| formula | symmetry | case | measured | functional | calculated largest gap near E_F [eV] | calculated electronic gap between occupied and empty levels [eV] |
|---|---|---|---|---|---|---|
| Bi3InTe6 | Cm | I-for-Te substitution (I_Te) (site 6 of 6), 1 in 18 | - | mTASK | 0.342 | 0.000 |
| Sr2GeS4 | P21/m | Pb-for-Sr substitution (Pb_Sr) (site 2 of 2), 1 in 8 | - | r²SCAN | 2.545 | 2.545 |
| MgLa2SnO6 | R-3 | - | - | GGA-PBEsol | 4.198 | 4.198 |
| Ta2O5 | Cmmm | - | Ta2O5 (phase not stated): band gap = 4.0 eV | r2SCANh | 3.444 | 3.444 |